First-principles data

Formula; Space group; Case; Method; Remark; Result
amorphous In-Ga mixed oxide with a molar In-to-Ga ratio of 1:5; -; "Ga atom (bonded to 4 O; 2.61 Å from the defect) at an O vacancy holding one H (charge -1; as H on metal; the missing O was bonded to 1 In and 2 Ga; nearest metals Ga at 1.7 Å, In at 1.8 Å, Ga at 2.2 Å, Ga at 3.2 Å and Ga at 3.3 Å)"; HSE06 on r2SCAN geometries; "such values missed their lab check; a learned potential made the glass; metals trap two of the electrons, and in HSE06 such forms are almost never as stable as charge +1; the sign means little, as η is near 1"; ⁷¹Ga C_Q -11.5 MHz
4H-carborundum; -; As atom occupying a Si lattice site neighboring a Cl atom occupying a C lattice site, minimum-energy configuration at every charge state; HSE06; "its two charges lie on unlike sites or axes; not checked against measurements"; "(2+/+) CTL above the VBM 2.29 eV; pressure derivative of the (+2/+1) level position above the valence-band maximum 7 meV/GPa; pressure dependence of the (+2/+1) level depth below E_C, d(E_C − E_T)/dP -4 meV/GPa"
amorphous Ga-Zn mixed oxide with a molar Ga-to-Zn ratio of 1:5; -; "Zn atom (bonded to 4 O; 3.27 Å from the defect) at interstitial H (charge -1; as H on metal; nearest metals Zn at 1.7 Å, Zn at 1.8 Å, Zn at 2.8 Å, Zn at 3.3 Å and Zn at 3.4 Å)"; LAK on r2SCAN geometries; "such values missed their lab check; a learned potential made the glass; usually not the lowest form at this charge"; ⁶⁷Zn C_Q 19.8 MHz
zinc-blende gallium monoarsenide; -; Si atom occupying an As lattice site neighboring an As vacancy defect, total magnetic moment 0 μB for q = 0 and 1 μB for q = -1; HSE06; "one charge is never the lowest (negative U); such barriers missed their lab check, and real ones can be far lower"; "height of the crossing point above the initial-state minimum in the configuration coordinate diagram, electron capture at q = 0 0.03 eV; Marcus barrier for electron capture in charge state 0 0.02 eV"
Ca-Hf co-doped h-BN-like AlN (16.7% Ca, 16.7% Hf of cation sites), constrained to be planar; -; ε_xx = ε_yy = +2% referred to the wurtzite phase's (0001) plane, one SQS realization, Al32Ca8Hf8N48; LDA; not checked against measurements; ΔE vs. wurtzite film 155.9 meV per formula unit
Hf-substituted GaN (P63mc, Ga-site dopant fraction 6.25%, dopant concentration 2.7×10²¹ cm⁻³); -; neutral dopants in a periodic supercell, undoped r2SCAN lattice parameters, without SOC; LAK on r2SCAN geometries; not checked against measurements; "valence-band shift ΔE_v relative to the undoped crystal, aligned at the host cores -0.119 eV; spectral weight retained by the valence band edge 82 %; fraction of the valence band edge state on hafnium 0.5 %; CBM energy of the doped crystal relative to the pristine CBM, after alignment at the host cores -0.074 eV; fraction of spectral weight preserved at the conduction band edge 97 %; CBM weight on Hf 1.3 %"
amorphous Ga-Zn mixed oxide with a molar Ga-to-Zn ratio of 1:1; -; "H atom (neighbours Ga at 1.56 Å (which has 3 O), Ga at 1.99 Å (3 O); nearest O at 2.52 and 2.61 Å) at an O vacancy holding one H (charge -1; as H on metal; the missing O was bonded to 2 Ga and 1 Zn; nearest metals Ga at 1.7 Å, Ga at 2.0 Å, Zn at 2.2 Å, Ga at 3.6 Å and Ga at 3.6 Å)"; r2SCAN; "such values missed their lab check, which had only other elements; a learned potential made the glass; metals trap two of the electrons"; "electric quadrupole coupling constant C_Q of the ²H nucleus 0.077 MHz; electric field gradient asymmetry parameter 0.19"
HCOO adsorbed on Mo(110) precovered with 1.1 PhMe per nm²; -; in-plane cell area 1.75 nm²; RPBE//rev-vdW-DF2; the same calculation in rev-vdW-DF2 missed its lab check on clean surfaces; formation energy relative to H2O(g), CH4(g) and H2(g) 0.95 eV
α-quartz SiO2(0001) (9.7 geminal silanols per nm²) with 6.3 OH per nm² replaced by Cl; -; one impact of a neutral 50 eV Ar atom, incident at 0° to the surface normal, trajectory 1.52 Å from Cl (height 0.7 Å above the top) and 1.33 Å from O (depth 2.2 Å below the top), 0 K slab, snapshot at peak projectile force; PBEsol on r2SCAN geometries; "not checked against measurements; one trajectory, not a mean"; P.E. w.r.t. the resting slab and a non-interacting projectile 11.88 eV
diffusion of the pair of substitutional P and a vacancy on Ni sites in bulk MnP-type NiSi; -; -; r2SCAN; "not checked against measurements; the defect's lowest form includes an antisite, and might come apart"; energy barrier for migration 2.38 eV
180-degree domain wall lying in (010) in ferroelectric Pca21 Hf0.250Zr0.750O2; -; tetragonal component switched, polar layers matched across the boundary, locally orthorhombic Pbca, one sample of random alloy disorder on 168 sites; LDA on r2SCAN+rVV10 geometries; not checked against measurements; "E_DW -30 mJ/m²; mean energy barrier for flat domain-wall motion by one step, with O remaining inside its cation tetrahedron 520 mJ/m²"
V_Si near the SiO2/4H-SiC(1-100) interface; -; 4H-SiC region, 1.9 Å from interface no. 1, 4 C in the site's first coordination shell; r2SCAN; "one site in one model; the defect moves or rebonds away from this site; its rebonding leaves an atom further out short of a bond; a broken-symmetry spin state; the same calculation in HSE06 missed its lab check"; (+1/0) charge transition level above the VBM of 4H-SiC 1.40 eV
the reaction Mo(Cp)* → Mo* + (Cp)* on Mo/Si-terminated tetragonal MoSi2(110); -; -; optB88-vdW//rev-vdW-DF2; "the same calculation in rev-vdW-DF2 missed its lab check; DFT didn't follow the whole path"; energy barrier for the surface reaction from the adsorbed initial state 2.19 eV
the reaction CH2CHCH2* + O* → CH2CHCH* + OH* on Rh(100); -; -; r2SCAN+rVV10//rev-vdW-DF2; not checked against measurements; energy of reaction with all species adsorbed separately -0.18 eV
α-AlF3(01-12) plus one AlF3 unit; -; added Al atom (originally bonded to 5 F) carrying 2 CH3COO (the surface has 2 F fewer), surface area of 1.92 nm² per cell; r2SCAN+rVV10; -; "net Bader charge on the Al atom 2.64 e; combined Bader charge of the ligands -1.68 e; outward displacement of the Al atom 0.56 Å; shortest bond length between the Al atom and the surface 1.82 Å; residual coordination number of the Al atom to the surface 2"
α-Al2O3; R-3c; Os on Al's site, charge 0, spin 1/2, about C3 symmetry, nucleus: Os with 6 O at 2.02 to 2.04 Å, part of the defect and with the most spin; r2SCAN on HSE06 geometries; -; Voronoi atomic spin population ρ 0.765 electrons